Compound	System	Method	Remark	Fermi-level-independent charge state in the band gap of amorphous In3GaZn2O8 [e]
extra H atom at an interstitial site near the amorphous HfO2/amorphous In3GaZn2O8 interface	within amorphous In3GaZn2O8, 3.0 Å off interface 1, attached to 1 O in charge state q = +1, to 2 O in charge state q = -1	r2SCAN meta-GGA	one site in one model; shallow levels aren't counted	1